{"compound": "SrCaRuCuZn6", "space_group": "Cm", "method": "HSE06", "remark": "doubtful: it includes the strain energy of another functional's geometry", "energy relative to the composition-weighted average of Sr₂RuCuZn₆ and Ca₂RuCuZn₆ in their C2/m forms [meV atom⁻¹]": 2.676}